Computed values

Compound	Symmetry	Theory	Remark	Result
Mg₂ScAg	F4̄3m, No. 216	DFT-HSE06	-	theoretical band gap 0.0 eV
BaMgAg	P6̄m2, No. 187	SG4	-	volume 32 Å³/atom
ordered ScTe₀.₅Se₁.₅	P4̄m2, No. 115	SevenNet-0 (machine-learned potential)	without LO-TO splitting	top optical phonon 180 cm-1
Cd4ZnTe5	R3m	DFT-r2SCAN	without LO-TO splitting	top optical phonon 182 cm-1